DFT results

At the r2SCAN+rVV10 level, Sc-doped tetragonal (P42/nmc) HfO₂ with Sc on 6.25% of cation sites and compensating vacancies on 1.56% of O sites (on a (111) polar-phase template at -1% epitaxial strain, in its own energetically favored orientation, one Hf₃₀Sc₂O₆₃ quasirandom configuration) (remark: the tetragonal cell is distorted, and is tetragonal only on average) shows an average bond distance of Sc to its bonded neighbors of 2.139 Å.